Simulation summary

Q: What does r2SCAN+rVV10 give for BaSr2S3 (Immm)?
A: The electron DOS effective mass is 0.95 m_e, the effective density of states for electrons at T = 300 K is 2.3e+19 cm⁻³, the energy separation to the next conduction band is 0.61 eV, the hole effective mass m_p* is 0.89 m_e, the hole density-of-states effective mass is 1.8 m_e and the 300 K effective density of valence-band states N_V is 6e+19 cm⁻³.